Crystal & Space group & Case & Method & Remark & Result \\
\hline
scandium trialuminide & No. 221 & nitrogen atoms inserted at random interstitial positions, defect-to-lattice-site ratio 2.9:100, frozen ions, orientationally averaged & LDA + Kubo-Greenwood on PBEsol geometries & not checked against measurements; over 15% unsure, as the sampled cells differ & residual resistivity 42.7 μΩ cm; residual resistivity per defect concentration 15 μΩ cm per % of sites \\
Ta & Im-3m & randomly placed interstitial N atoms, 3.0 per 100 lattice sites, atoms at rest, averaged over directions & LDA + Kubo-Greenwood on PBEsol geometries & not checked against measurements & residual resistivity 13.8 μΩ cm; residual resistivity per defect concentration 4.6 μΩ cm per % of sites \\
ruthenium monosilicide & No. 221 & oxygen atoms inserted at random interstitial positions, defect-to-lattice-site ratio 2.8:100, frozen ions, orientationally averaged & PBEsol + Kubo-Greenwood & not checked against measurements & residual resistivity 53.1 μΩ cm; residual resistivity per defect concentration 19 μΩ cm per % of sites \\
zirconium(III) nitride & No. 225 & randomly distributed substitutional O on N sites, 12.0 defects per 100 lattice sites, i.e. 24% of the N sublattice, static lattice, directionally averaged & r²SCAN + Kubo-Greenwood on PBEsol geometries & not checked against measurements & residual resistivity 23.6 μΩ cm; residual resistivity per defect concentration 2.0 μΩ cm per % of sites \\
diplatinum silicide & No. 139 & disorder due to antisite defects, degree of long-range order η = 0.75, 1 for perfect order, 0 for a random alloy, no lattice vibrations, isotropic average & LDA + Kubo-Greenwood on PBEsol geometries & not checked against measurements; spin-orbit coupling, which is left out, would probably raise it; even the perfect host changes shape in PBEsol, so it may not keep this structure; the lattice partly rebuilt itself on relaxing; a cell changed shape, which a film might not allow & residual resistivity 111 μΩ cm \\
IrAl & No. 221 & randomly distributed substitutional Al on Ir sites, 2.8 defects per 100 lattice sites, i.e. 6% of the Ir sublattice, static lattice, directionally averaged & PBEsol + Kubo-Greenwood & not checked against measurements; over 15% unsure, as the sampled cells differ; the extrapolation to zero broadening is over 20% unsure; spin-orbit coupling, which is left out, would probably raise it & residual resistivity 48.0 μΩ cm; residual resistivity per defect concentration 17 μΩ cm per % of sites \\
pentatungsten trisilicide & No. 140 & randomly distributed substitutional Si on W sites, 6.2 defects per 100 lattice sites, i.e. 10% of the W sublattice, static lattice, directionally averaged & r²SCAN + Kubo-Greenwood on PBEsol geometries & not checked against measurements; spin-orbit coupling, which is left out, would probably raise it & residual resistivity 136 μΩ cm; residual resistivity per defect concentration 22 μΩ cm per % of sites \\
copper & No. 225 & carbon atoms inserted at random interstitial positions, defect-to-lattice-site ratio 12.0:100, frozen ions, orientationally averaged & r²SCAN + Kubo-Greenwood on PBEsol geometries & not checked against measurements & residual resistivity 98.4 μΩ cm; residual resistivity per defect concentration 8.2 μΩ cm per % of sites \\
ruthenium monoaluminide & No. 221 & Ru lattice sites left vacant at random, 2.8 defects per 100 lattice sites, i.e. 6% of the Ru sublattice, static lattice, directionally averaged & PBEsol + Kubo-Greenwood & not checked against measurements & residual resistivity 18.8 μΩ cm; residual resistivity per defect concentration 6.6 μΩ cm per % of sites \\
elemental ruthenium & No. 194 & randomly distributed substitutional Si on Ru sites, defect-to-lattice-site ratio 12.0:100, frozen ions, orientationally averaged & PBEsol + Kubo-Greenwood & not checked against measurements & residual resistivity 73.3 μΩ cm; residual resistivity per defect concentration 6.1 μΩ cm per % of sites \\
Ru₂Al₃ & No. 139 & randomly distributed substitutional Al on Ru sites, 3.0 defects per 100 lattice sites, i.e. 8% of the Ru sublattice, static lattice, directionally averaged & LDA + Kubo-Greenwood on PBEsol geometries & not checked against measurements; over 15% unsure, as the sampled cells differ & residual resistivity 101 μΩ cm; residual resistivity per defect concentration 34 μΩ cm per % of sites \\
amorphous Mo35Al65 & - & melt-quenched, atoms at rest & r²SCAN + Kubo-Greenwood on PBEsol geometries & this method missed its lab check on glasses; a learned potential made the glass & residual resistivity 258 μΩ cm \\